Simulation summary

Bi2Sb4O8BrCl (I4/mmm) by PBEsol -> C33 91.21 GPa, C44 25.71 GPa, ν_VRH 0.282, longitudinal wave speed c_L in a polycrystal 4.208 km/s, transverse acoustic velocity v_T in polycrystalline form 2.318 km/s, elastic Debye temperature θ_D 303.4 K
CuRu2Ti3 (P4/mmm) by PBEsol -> C33 258.8 GPa, C44 85.08 GPa, ν_VRH 0.311, longitudinal wave speed c_L in a polycrystal 6.199 km/s, transverse acoustic velocity v_T in polycrystalline form 3.244 km/s, elastic Debye temperature θ_D 447.4 K
AlZr6O (R-3) by PBEsol -> C33 208.1 GPa, C44 34.28 GPa, ν_VRH 0.342, longitudinal wave speed c_L in a polycrystal 5.157 km/s, transverse acoustic velocity v_T in polycrystalline form 2.524 km/s, elastic Debye temperature θ_D 315.4 K
CaAg2GeSi (I4mm) by PBEsol -> C33 149.7 GPa, C44 42.01 GPa, ν_VRH 0.301, longitudinal wave speed c_L in a polycrystal 4.671 km/s, transverse acoustic velocity v_T in polycrystalline form 2.493 km/s, elastic Debye temperature θ_D 309.9 K
Y3AsS2 (P-3m1) by PBEsol -> C33 141.8 GPa, C44 80.66 GPa, ν_VRH 0.259, longitudinal wave speed c_L in a polycrystal 5.661 km/s, transverse acoustic velocity v_T in polycrystalline form 3.230 km/s, elastic Debye temperature θ_D 384.4 K
Pt4BaSi4 (I4/m) by PBEsol -> C33 304.8 GPa, C44 38.45 GPa, ν_VRH 0.336, longitudinal wave speed c_L in a polycrystal 4.430 km/s, transverse acoustic velocity v_T in polycrystalline form 2.204 km/s, elastic Debye temperature θ_D 279.9 K
Hf4GaSi (I422) by HSE06 -> C33 272.4 GPa, C44 111.8 GPa, max. Γ phonon freq. (computed cell) 306.2 cm⁻¹, ν_VRH 0.211, longitudinal wave speed c_L in a polycrystal 4.773 km/s, transverse acoustic velocity v_T in polycrystalline form 2.888 km/s
Cu3Pt4 (I4/mmm) by PBEsol -> C33 253.9 GPa, C44 105.1 GPa, ν_VRH 0.353, longitudinal wave speed c_L in a polycrystal 4.418 km/s, transverse acoustic velocity v_T in polycrystalline form 2.103 km/s, elastic Debye temperature θ_D 295.9 K
Zn4CdO5 (I-4) by PBEsol -> C33 159.8 GPa, C44 54.08 GPa, ν_VRH 0.386, longitudinal wave speed c_L in a polycrystal 5.475 km/s, transverse acoustic velocity v_T in polycrystalline form 2.358 km/s, elastic Debye temperature θ_D 341.7 K
TiCo2Al2 (I4mm) by PBEsol -> C33 192.7 GPa, C44 110.0 GPa, ν_VRH 0.284, longitudinal wave speed c_L in a polycrystal 6.884 km/s, transverse acoustic velocity v_T in polycrystalline form 3.783 km/s, elastic Debye temperature θ_D 541.5 K
Cs2NiCl5 (I4mm) by PBEsol -> C33 18.82 GPa, C44 7.49 GPa, highest spin moment of any atom 0.646 Bohr magnetons, ν_VRH 0.281, longitudinal wave speed c_L in a polycrystal 2.429 km/s, transverse acoustic velocity v_T in polycrystalline form 1.341 km/s
CoPdGe2Si2 (R3m) by PBEsol -> C33 180.7 GPa, C44 36.28 GPa, ν_VRH 0.387, longitudinal wave speed c_L in a polycrystal 5.292 km/s, transverse acoustic velocity v_T in polycrystalline form 2.275 km/s, elastic Debye temperature θ_D 310.0 K
CuZnO2 (P3m1) by PBEsol -> C33 218.8 GPa, C44 23.63 GPa, ν_VRH 0.403
WAlN2 (P3m1) by PBEsol -> C33 536.1 GPa, C44 83.30 GPa, ν_VRH 0.328, longitudinal wave speed c_L in a polycrystal 6.543 km/s, transverse acoustic velocity v_T in polycrystalline form 3.311 km/s, elastic Debye temperature θ_D 495.9 K
AlCuCa (I4/mmm) by PBEsol -> C33 91.45 GPa, C44 29.09 GPa, ν_VRH 0.234, longitudinal wave speed c_L in a polycrystal 5.333 km/s, transverse acoustic velocity v_T in polycrystalline form 3.144 km/s, elastic Debye temperature θ_D 375.7 K
Ga2In2STe3 (R3m) by PBEsol -> C33 64.80 GPa, C44 23.05 GPa, ν_VRH 0.318, longitudinal wave speed c_L in a polycrystal 3.441 km/s, transverse acoustic velocity v_T in polycrystalline form 1.779 km/s, elastic Debye temperature θ_D 202.8 K
Cu2NiLa (P63/mmc) by optPBE-vdW -> C33 117.9 GPa, C44 16.71 GPa, ν_VRH 0.382
RhNb4 (R-3m) by PBEsol -> C33 305.1 GPa, C44 81.83 GPa, ν_VRH 0.341, longitudinal wave speed c_L in a polycrystal 5.675 km/s, transverse acoustic velocity v_T in polycrystalline form 2.787 km/s, elastic Debye temperature θ_D 365.0 K
Nb4SiBi2 (I4/mcm) by PBEsol -> C33 282.4 GPa, C44 77.21 GPa, ν_VRH 0.253, longitudinal wave speed c_L in a polycrystal 4.761 km/s, transverse acoustic velocity v_T in polycrystalline form 2.739 km/s, elastic Debye temperature θ_D 336.9 K
SnGa2MgAs4 (I-42m) by PBEsol -> C33 89.94 GPa, C44 37.15 GPa, ν_VRH 0.293, longitudinal wave speed c_L in a polycrystal 4.531 km/s, transverse acoustic velocity v_T in polycrystalline form 2.452 km/s, elastic Debye temperature θ_D 278.0 K
Hf4C2AsTe (P-6m2) by PBEsol -> C33 317.0 GPa, C44 145.6 GPa, ν_VRH 0.227, longitudinal wave speed c_L in a polycrystal 5.158 km/s, transverse acoustic velocity v_T in polycrystalline form 3.066 km/s, elastic Debye temperature θ_D 399.1 K
PtTa8 (I4/mmm) by PBEsol -> C33 304.3 GPa, C44 85.51 GPa, ν_VRH 0.335, longitudinal wave speed c_L in a polycrystal 4.350 km/s, transverse acoustic velocity v_T in polycrystalline form 2.165 km/s, elastic Debye temperature θ_D 279.8 K
Al5CuNi4 (P4/mmm) by PBEsol -> C33 208.7 GPa, C44 123.9 GPa, ν_VRH 0.309, longitudinal wave speed c_L in a polycrystal 6.584 km/s, transverse acoustic velocity v_T in polycrystalline form 3.461 km/s, elastic Debye temperature θ_D 504.3 K
In2PdIrMg4 (P-6m2) by PBEsol -> C33 130.1 GPa, C44 23.35 GPa, ν_VRH 0.349, longitudinal wave speed c_L in a polycrystal 4.270 km/s, transverse acoustic velocity v_T in polycrystalline form 2.058 km/s, elastic Debye temperature θ_D 256.9 K
ScBiSe (P4/nmm) by PBEsol -> C33 95.66 GPa, C44 21.61 GPa, ν_VRH 0.241, longitudinal wave speed c_L in a polycrystal 3.666 km/s, transverse acoustic velocity v_T in polycrystalline form 2.142 km/s, elastic Debye temperature θ_D 243.8 K
NiB4 (R-3m) by PBEsol -> C33 587.0 GPa, C44 214.6 GPa, ν_VRH 0.239, longitudinal wave speed c_L in a polycrystal 10.14 km/s, transverse acoustic velocity v_T in polycrystalline form 5.936 km/s, elastic Debye temperature θ_D 1015 K
Al5Ir4Ta (P4/mmm) by PBEsol -> C33 303.9 GPa, C44 141.7 GPa, ν_VRH 0.271, longitudinal wave speed c_L in a polycrystal 5.444 km/s, transverse acoustic velocity v_T in polycrystalline form 3.051 km/s, elastic Debye temperature θ_D 420.1 K
Ta7Mo (I4/mmm) by PBEsol -> C33 305.1 GPa, C44 62.70 GPa, ν_VRH 0.361, longitudinal wave speed c_L in a polycrystal 4.304 km/s, transverse acoustic velocity v_T in polycrystalline form 2.008 km/s, elastic Debye temperature θ_D 260.2 K
Ti4C3Ge MAX phase by HSE06 -> C33 394.3 GPa, C44 162.7 GPa, ν_VRH 0.194
NbTa2CN2 (P3m1) by PBEsol -> C33 838.2 GPa, C44 190.8 GPa, ν_VRH 0.232, longitudinal wave speed c_L in a polycrystal 7.024 km/s, transverse acoustic velocity v_T in polycrystalline form 4.150 km/s, elastic Debye temperature θ_D 618.6 K
RhMnZr2 (P4/mmm) by r2SCAN -> C33 309.0 GPa, C44 55.13 GPa, ν_VRH 0.318, longitudinal wave speed c_L in a polycrystal 5.607 km/s, transverse acoustic velocity v_T in polycrystalline form 2.897 km/s, elastic Debye temperature θ_D 377.3 K
Ga2In2N3As (P3m1) by PBEsol -> C33 214.5 GPa, C44 35.98 GPa, ν_VRH 0.336, longitudinal wave speed c_L in a polycrystal 5.224 km/s, transverse acoustic velocity v_T in polycrystalline form 2.596 km/s, elastic Debye temperature θ_D 344.4 K